Computed values

trinickel aluminide (Ni3Al) (Pm-3m, no. 221), V_Ni–P complex, P next to 8 Ni and 4 Al by RPBE on rescaled r2SCAN geometries (remark: not checked against measurements; run without spin, though r2SCAN would give the crystal moments) → interstitial P–vacancy binding energy without zero-point correction (positive = attractive) 2.63 eV, E_b(P–vacancy) for interstitial P (positive = bound, incl. r²SCAN ZPE) 2.68 eV
amorphous In-Ga oxide (In:Ga = 1:2), O atom (bonded to 3 Ga; 3.56 Å from the defect) at an O vacancy holding one H (charge -1; as H on metal; the missing O was bonded to 1 In and 2 Ga; nearest metals Ga at 1.8 Å, In at 2.1 Å, Ga at 2.4 Å, In at 3.0 Å and Ga at 3.6 Å) by LAK on r2SCAN geometries (remark: such values missed their lab check; a learned potential made the glass; it may ionize in a larger cell; metals trap two of the electrons, and in HSE06 such forms are almost never as stable as charge +1) → ¹⁷O quadrupole coupling constant (C_Q) 5.26 MHz
RuTi (Pm-3m, no. 221), Zn in solid solution, rich limits set by the pure elements or spontaneous vacancies, ignoring other compounds by PBEsol on r2SCAN geometries (remark: the same calculation in r2SCAN missed its lab check; this route is in doubt) → equilibrium activation energy for diffusion by the Ru vacancy mechanism, relative to its most stable site (Ru-rich limit) 8.74 eV, activation energy for Ru-vacancy-mediated diffusion at equilibrium under Ti-rich conditions, referenced to the most stable site 5.24 eV
reaction 5 MoH2Cp2(g) + 3 SiH4(g) → Mo5Si3(s) + 10 CpH(g) + 6 H2(g) by ωB97M(2) with measured sublimation enthalpies and rev-vdW-DF2's formation energy of the solid (remark: the same calculation in ωB97M-V missed its lab check) → 298 K reaction enthalpy -2.23 eV